crystal & space group & system & theory & remark & result \\
\hline
Cr₂PdTe₆ & P-31m, no. 162 & uniaxially strained by +0.5% along [11-20] & OFR2 & - & near-Fermi-level density of states (DOS, window half-width ≈ 0.2 eV) 0.414 states/eV per atom; near-EF spin polarization 29.58 %; largest local spin magnetic moment μ_spin 2.874 μB \\
BaSrPt & P4/nmm, no. 129 & - & WC & - & near-Fermi-level density of states (DOS, window half-width ≈ 0.2 eV) 0.622 states/eV per atom \\
SrIr₄P₃ & P4/mmm, no. 123 & - & MS-PBEl & - & near-Fermi-level density of states (DOS, window half-width ≈ 0.2 eV) 0.355 states/eV per atom \\
ScTa2Ga4 & I4/mmm & -1.5% biaxial strain in the (001) plane & r²SCAN+SOC & - & near-Fermi-level density of states (DOS, window half-width ≈ 0.2 eV) 0.342 states/eV per atom; ΔE vs. the undeformed cell 7.380 meV per atom; average in-plane normal stress (+ tensile, − compressive) -4.702 GPa \\
DyFe₃B₂ & P6/mmm, no. 191 & - & r²SCAN & - & near-Fermi-level density of states (DOS, window half-width ≈ 0.2 eV) 0.965 states/eV per atom; near-EF spin polarization -68.69 %; largest local spin magnetic moment μ_spin 4.722 μB \\
Ti2MoCu & Fm-3m & - & OFR2 & - & near-Fermi-level density of states (DOS, window half-width ≈ 0.2 eV) 0.787 states/eV per atom; average vF 3.625 10⁵ m/s \\
Pt₂Co₅Ni₃ & P3m1, no. 156 & under 20 GPa pressure & PBEsol & - & near-Fermi-level density of states (DOS, window half-width ≈ 0.2 eV) 0.994 states/eV per atom; near-EF spin polarization -65.92 %; largest local spin magnetic moment μ_spin 1.754 μB \\
Ru4Pt3 & Imm2 & - & PBEsol & - & near-Fermi-level density of states (DOS, window half-width ≈ 0.2 eV) 1.066 states/eV per atom \\
AlB2-type HfB₂ & - & - & r²SCAN & - & near-Fermi-level density of states (DOS, window half-width ≈ 0.2 eV) 0.099 states/eV per atom \\
WMo5N3 & P3m1 & +3% biaxial strain in the (0001) plane, other dimensions held & vdW-DF-C09 & - & near-Fermi-level density of states (DOS, window half-width ≈ 0.2 eV) 0.620 states/eV per atom \\
Pd₂AuTe₆ & P-31m, no. 162 & -2.4% biaxial strain parallel to (0001) & HSE06 & doubtful & near-Fermi-level density of states (DOS, window half-width ≈ 0.2 eV) 0.447 states/eV per atom \\
Co₃Zn₂Sn & P-3m1, no. 164 & - & PBEsol & - & near-Fermi-level density of states (DOS, window half-width ≈ 0.2 eV) 0.470 states/eV per atom \\
LaPd₄Ag & F-43m, no. 216 & - & LDA & - & near-Fermi-level density of states (DOS, window half-width ≈ 0.2 eV) 0.744 states/eV per atom \\
SiPd2 & I4/mmm & - & LDA & - & near-Fermi-level density of states (DOS, window half-width ≈ 0.2 eV) 0.361 states/eV per atom \\
SrCu2Si2 & I4/mmm & at 16 GPa & AM05 & - & near-Fermi-level density of states (DOS, window half-width ≈ 0.2 eV) 0.301 states/eV per atom \\
SnV₂S₅Te & P3m1, no. 156 & keeping the SnMo₂S₅Te lattice & MS2 & - & near-Fermi-level density of states (DOS, window half-width ≈ 0.2 eV) 0.114 states/eV per atom; near-EF spin polarization 63.04 %; largest local spin magnetic moment μ_spin 1.161 μB \\
Au₂GaPb₂ & Cmc2₁, no. 36 & - & r²SCAN & - & near-Fermi-level density of states (DOS, window half-width ≈ 0.2 eV) 0.279 states/eV per atom \\
Cd4HgO5 & C2/m & +1.2% biaxial strain in the (001) plane & AM05 & doubtful: the average over energy may be far from the value at the Fermi level itself, and can even change the other way & near-Fermi-level density of states (DOS, window half-width ≈ 0.2 eV) 0.259 states/eV per atom \\
MoTiSe₄ & Cmmm, no. 65 & - & HSE06 & - & near-Fermi-level density of states (DOS, window half-width ≈ 0.2 eV) 0.529 states/eV per atom \\
MnNi₅Ga₄ & P4/mmm, no. 123 & under 10 GPa pressure & PBEsol & - & near-Fermi-level density of states (DOS, window half-width ≈ 0.2 eV) 0.509 states/eV per atom; near-EF spin polarization -7.53 %; largest local spin magnetic moment μ_spin 3.174 μB \\
Lu4FeCd3 & P4/mmm & - & GAM & - & near-Fermi-level density of states (DOS, window half-width ≈ 0.2 eV) 0.760 states/eV per atom \\
CoNi4Cu3 & P3m1 & on the lattice of CoAg4Cu3 & PBEsol & - & near-Fermi-level density of states (DOS, window half-width ≈ 0.2 eV) 1.260 states/eV per atom; near-EF spin polarization -60.74 %; largest local spin magnetic moment μ_spin 1.827 μB \\
Co₇Ga & I4/mmm, no. 139 & - & PBEsol & - & near-Fermi-level density of states (DOS, window half-width ≈ 0.2 eV) 1.292 states/eV per atom; near-EF spin polarization -75.91 %; polycrystalline shear modulus in the Voigt-Reuss-Hill approximation 91.40 GPa; Young's modulus (Voigt–Reuss–Hill average) 242.3 GPa; stiffness matrix element C11 302.2 GPa; stiffness matrix element C12 194.8 GPa \\
Nb8Ti & I4/mmm & -2.4% biaxial strain in the (100) plane & r²SCAN & - & near-Fermi-level density of states (DOS, window half-width ≈ 0.2 eV) 1.457 states/eV per atom; ΔE vs. the undeformed cell 16.00 meV per atom; average in-plane normal stress (+ tensile, − compressive) -6.060 GPa \\